Computed values

The etch step (*Si)2SiCl2 + Cl2(g) → (*Si)SiCl3 + *SiCl (Cl2 breaking the Si-Si back bond; once the site has reacted with 1 Cl2) on silicon (100)-(2×1) with a single chlorine on each dimer atom (1.18 nm² surface cell) was studied in transition-state theory on rev-vdW-DF2//r²SCAN+rVV10 (remark: r2SCAN+rVV10 missed its lab check on barriers; a lower path may exist; includes the strain of a crowded layer), where its lg(r/s⁻¹) per free surface site at 25 °C, starting from the gas at a pressure of 1 Torr equals -4.9, its lg(r/s⁻¹) per free surface site at 250 °C, starting from the gas at a pressure of 1 Torr equals -1.8, its lg(r/s⁻¹) per free surface site at 600 °C, starting from the gas at a pressure of 1 Torr equals -0.1, its log10 of the surface reaction rate constant in s⁻¹ at 25 °C, from the adsorbed state equals 2.0 and its log10 of the surface reaction rate constant in s⁻¹ at 250 °C, from the adsorbed state equals 6.1.

The etch step (*CH2)2(*O)SiF + H2O(g) → (*CH2)(*O)SiF(OH) + *CH3 (H2O breaking the Si-C back bond; CH2 in place of two of the site's O neighbours) on hydroxylated α-cristobalite SiO2(101) surface with a single-silanol density of 4.9 OH/nm² (1.63 nm² surface cell) was studied in transition-state theory on rev-vdW-DF2//r²SCAN+rVV10 (remark: r2SCAN+rVV10 missed its lab check on barriers), where its lg(r/s⁻¹) per free surface site at 25 °C, starting from the gas at a pressure of 1 Torr equals -25.5, its lg(r/s⁻¹) per free surface site at 250 °C, starting from the gas at a pressure of 1 Torr equals -13.9, its lg(r/s⁻¹) per free surface site at 600 °C, starting from the gas at a pressure of 1 Torr equals -7.5, its log10 of the surface reaction rate constant in s⁻¹ at 25 °C, from the adsorbed state equals -23.2, its log10 of the surface reaction rate constant in s⁻¹ at 250 °C, from the adsorbed state equals -8.1 and its log10 of the surface reaction rate constant in s⁻¹ at 600 °C, from the adsorbed state equals 0.0.